Computed values

AM05 predicts that Ga5P2As2Sb [R3m] (remark: doubtful: it includes the strain energy of another functional's geometry) has a formation enthalpy of -0.3 eV/atom.
r²SCAN+D3(BJ)-ATM gives SnHf2S2Se4 [P3m1] a formation enthalpy of -1.3 eV/atom.
PET-OMAD-S (machine-learned potential) gives HfSc2N3 [Immm] a formation enthalpy of -2.1 eV/atom.
OFR2 gives Ir3Ru3MoTa [P-6m2] a formation enthalpy of -0.4 eV/atom.
optB86b-vdW gives GaInSb2O8 [P-1] (remark: doubtful: it includes the strain energy of another functional's geometry) a formation enthalpy of -1.7 eV/atom.
DFT (PBEsol) predicts that Sr2MgB2S6 [C2/m] has a formation enthalpy of -1.2 eV/atom.
SCAN gives TaLaBa2O6 [C2/m] (remark: doubtful: it includes the strain energy of another functional's geometry) a formation enthalpy of -3.4 eV/atom.
MACE-MPA-0+D3(BJ) (machine-learned potential) predicts that CeNI [P4/nmm] has a formation enthalpy of -1.8 eV/atom.
N12 predicts that InGa5As3Sb3 [P3m1] has a formation enthalpy of -0.2 eV/atom.
DFT (PBEsol) predicts that Al4NAs2P [P3m1] has a formation enthalpy of -0.4 eV/atom.
r²SCAN+SOC gives HgNaLiF6 [P312] a formation enthalpy of -1.9 eV/atom.
r²SCAN+SOC gives CuAlSnS4 [I-4] a formation enthalpy of -0.8 eV/atom.
BEEF-vdW gives MgCd4TeS4 [Imm2] a formation enthalpy of -0.8 eV/atom.
SevenNet-l3i5 (machine-learned potential) predicts that AuIrO2 [P63/mmc] has a formation enthalpy of -0.2 eV/atom.
SevenNet-0 (machine-learned potential) predicts that Ta3W2 [C2/m] has a formation enthalpy of -0.2 eV/atom.
vdW-DF-cx gives WZnO4 [C2/c] a formation enthalpy of -2.2 eV/atom. In the lab, WZnO4 (sanmartinite, P2/c) shows a formation enthalpy of -294.6 kcal/mol, or -2.129 eV/atom (298 K).
HSE06 hybrid DFT predicts that Ta2W2C3 [C2/m] has a formation enthalpy of -0.4 eV/atom.
r2SCAN meta-GGA predicts that In3KAs2Te2 [P-4m2] has a formation enthalpy of -0.6 eV/atom.
HSE06 hybrid DFT gives Mg5HgO6 [P-3m1] (remark: doubtful: it includes the strain energy of another functional's geometry) a formation enthalpy of -2.3 eV/atom.
HSE06 hybrid DFT gives Cu5In [C2/m] a formation enthalpy of 0.0 eV/atom.
DFT (PBEsol) gives In6AuPt2Pd3 [Immm] a formation enthalpy of -0.4 eV/atom.
r²SCAN+rVV10 predicts that ZrSr2O4 [Pbam] has a formation enthalpy of -3.5 eV/atom.
SCAN predicts that ZnSi3 [P-6m2] has a formation enthalpy of 0.5 eV/atom.
DFT (PBEsol) gives ordered Mg0.5Hg0.5O [P6_3/mmc] a formation enthalpy of -1.6 eV/atom.